{"compound": "CsAuF6 (cesium hexafluoroaurate)", "space_group": "R-3, No. 148", "method": "r²SCAN+rVV10", "magnetic moment [μB/atom]": 0.00}
{"compound": "Cu2SrGeAs", "space_group": "I4mm, No. 107", "method": "DFT (r2SCAN)", "magnetic moment [μB/atom]": 0.00}
{"compound": "LiAsSeS", "space_group": "Cc, No. 9", "method": "DFT (r2SCAN)", "magnetic moment [μB/atom]": 0.00}
{"compound": "CdZrO3 (cadmium zirconate)", "space_group": "R3c, No. 161", "method": "r²SCAN+rVV10", "magnetic moment [μB/atom]": 0.00}
{"compound": "Rh6Sr6Li17", "space_group": "Fm-3m, No. 225", "method": "DFT (r2SCAN)", "magnetic moment [μB/atom]": 0.00}
{"compound": "Ca2ZnAl3", "space_group": "R-3m", "method": "DFT (r2SCAN)", "magnetic moment [μB/atom]": 0.00}
{"compound": "VHfSi", "space_group": "P4/nmm, No. 129", "method": "DFT (r2SCAN)", "magnetic moment [μB/atom]": 0.00}
{"compound": "Au2Ba3Li7", "space_group": "P-3m1, No. 164", "method": "DFT (r2SCAN)", "magnetic moment [μB/atom]": 0.00}
{"compound": "ordered PbTe0.5S0.5", "space_group": "R-3m, No. 166", "method": "r²SCAN+rVV10", "magnetic moment [μB/atom]": 0.00}
{"compound": "BiSnNa", "space_group": "P63mc, No. 186", "method": "r²SCAN+rVV10", "magnetic moment [μB/atom]": 0.00}
{"compound": "Ga4BiAsTe4", "space_group": "P3m1, No. 156", "method": "r²SCAN+D4", "magnetic moment [μB/atom]": 0.00}
{"compound": "TlBC4N4 (thallium tetracyanoborate)", "space_group": "I41/a, No. 88", "method": "DFT (r2SCAN)", "magnetic moment [μB/atom]": 0.00}